First-principles data

GaP(001) 2×2 surface under H coverage, neutral Te atom on P's site, a single H on every dimer, surface cell of 1.18 nm² by RPBE//r2SCAN+rVV10 (remark: r2SCAN+rVV10 missed its lab check; the dopant has lost some of that site's bonds) => segregation energy from the ninth atomic layer to the top atomic layer (a threefold site next to one anion) (negative if favourable) -1.69 eV